First-principles data

Cu(111) (Fm-3m)/GaP(111)B (F-43m) interface / r2SCAN+rVV10 with HSE06 band edges (remark: this method failed a lab check: a barrier's change between two metals on one substrate) / Schottky barrier height for electrons 1.33 eV / Schottky barrier height for holes 0.88 eV; vs expt.: Cu on GaP: Schottky barrier for electrons 1.2 eV (300 K, n-type)
film of LaIr2 on β-Ga2O3(100) / r2SCAN with HSE06 band edges (remark: this method failed its lab check) / Schottky barrier height for electrons 0.04 eV / Schottky barrier height for holes 4.15 eV